Computed values

NbMoCN (R3m), -1% biaxial strain in the (0001) plane | GGA-PBE | cell parameter a 3.105 Å | c 15.48 Å | theoretical density 8.284 g/cc | average nearest-neighbor distance ⟨dNN⟩ 2.135 Å | minimum first-shell coordination distance d_min of N 2.201 Å | maximum distance from N to its first-shell neighbors 2.390 Å